Simulation summary

r2SCAN-D4//ωB97X-D3(BJ) predicts that the gas-phase dissociative ionization e⁻ + Zr(allyl)Cl3 → ZrCl3⁺ + allyl + 2 e⁻ (remark: not checked against measurements) has a thermochemical threshold energy at 0 K of 10.34 eV.
B2GP-PLYP-D3(BJ)//ωB97X-D3(BJ) predicts that the gas-phase dissociative ionization e⁻ + Cu(NH2)2 → Cu(NH2)⁺ + NH2 + 2 e⁻ (remark: not checked against measurements; the double hybrid and the other functionals disagree) has a thermochemical threshold energy at 0 K of 9.86 eV.
r2SCAN-D4//ωB97X-D3(BJ) gives the gas-phase dissociative electron attachment e⁻ + Ge(CH2tBu)Cl3 → Ge(CH2tBu)Cl2 + Cl⁻ (remark: not checked against measurements) a thermochemical threshold energy at 0 K of 0.30 eV.
PBE0-D3(BJ)//ωB97X-D3(BJ) gives the gas-phase dissociative electron attachment e⁻ + PEt → P⁻ + C2H5 (remark: not checked against measurements) a thermochemical threshold energy at 0 K of 1.89 eV.
ωB97M-V//ωB97X-D3(BJ) predicts that the gas-phase dissociative ionization e⁻ + Zn(NHMe) → Zn + NHMe⁺ (rearranged) + 2 e⁻ (remark: not checked against measurements) has a thermochemical threshold energy at 0 K of 6.55 eV.
B2GP-PLYP-D3(BJ)//ωB97X-D3(BJ) gives the gas-phase dissociative electron attachment e⁻ + CF2CFCF2 → CF2=C=CF2⁻ + F (parent molecule: pentafluoroallyl radical) (remark: not checked against measurements) a thermochemical threshold energy at 0 K of 2.09 eV.
B2GP-PLYP-D3(BJ)//ωB97X-D3(BJ) gives dissociative ionization of gas-phase NiHBr by electron impact to give NiH⁺ + Br + 2e⁻ (remark: not checked against measurements) a thermochemical threshold energy at 0 K of 11.36 eV.
PBE0-D3(BJ)//ωB97X-D3(BJ) predicts that the gas-phase ion-pair formation e⁻ + In(allyl) → In⁺ + allyl⁻ + e⁻ (remark: not checked against measurements; a structure keeps a stray imaginary mode) has a thermochemical threshold energy at 0 K of 7.27 eV.
ωB97M-V//ωB97X-D3(BJ) predicts that the dissociative attachment process e + CoF2 → F + CoF⁻ in the gas phase (remark: not checked against measurements) has a thermochemical threshold energy at 0 K of 3.84 eV.
CCSD(T)//ωB97X-D3(BJ) predicts that the gas-phase electron-impact dissociative ionization C2F3Br + e⁻ → CF2⁺ + CFBr + 2e⁻ (parent molecule: bromotrifluoroethylene) has a thermochemical threshold energy at 0 K of 14.91 eV.
PBE0-D3(BJ)//ωB97X-D3(BJ) predicts that the gas-phase dissociative ionization e⁻ + GeH(OMe)2 → GeH(OMe)⁺ + OCH3 + 2 e⁻ (remark: not checked against measurements) has a thermochemical threshold energy at 0 K of 10.74 eV.
B2GP-PLYP-D3(BJ)//ωB97X-D3(BJ) gives the gas-phase dissociative ionization e⁻ + TiPhCl3 → TiCl3⁺ + Ph + 2 e⁻ (remark: not checked against measurements) a thermochemical threshold energy at 0 K of 11.69 eV.